CTa (Fm-3m, no. 225), V_C–N complex, N next to 6 Ta, including the vacancy's formation, N taken from N2 gas, removed C referred to the pure element; RPBE on rescaled r2SCAN geometries (remark: not checked against measurements); solution energy (without zero-point energy): -0.24 eV; solution energy (with zero-point energy from r2SCAN): -0.24 eV
rutile O2Sn, Pt replacing Sn (Pt_Sn), neutral, 1e20 defects/cm³; HSE06 (partly with r2SCAN force constants) + T-matrix and Boltzmann transport (remark: the same calculation in r2SCAN missed its lab check); mean phonon-defect scattering rate from the mass change alone (1.5 THz): 0.43 ns⁻¹; mean phonon-defect scattering rate from the mass change alone (2 THz): 2.0 ns⁻¹; mean phonon-defect scattering rate from the mass change alone (3 THz): 27 ns⁻¹; mean phonon-defect scattering rate from the mass change alone (4 THz): 23 ns⁻¹; mean phonon-defect scattering rate from the mass change alone (6 THz): 17 ns⁻¹; mean phonon-defect scattering rate from the mass change alone (8 THz): 13 ns⁻¹
isolated neutral Ir–Ir atom pair, lowest electronic state found, spin-unrestricted; scalar-relativistic r2SCAN; expectation value of S² (1.6 Å apart): 0.00; expectation value of S² (1.8 Å apart): 2.02; expectation value of S² (2 Å apart): 6.04; expectation value of S² (2.2 Å apart): 6.05
Chevrel-phase Mo3Se4, r2SCAN structure; r2SCAN; ballistic conductance per area (across the (0001) plane): 0.0838 ×10¹⁵ S/m²; ballistic conductance per area (across the (10-10) plane): 0.111 ×10¹⁵ S/m²; ballistic conductance per area (across the (11-20) plane): 0.110 ×10¹⁵ S/m²; ballistic conductance per area (across the (10-11) plane): 0.0992 ×10¹⁵ S/m²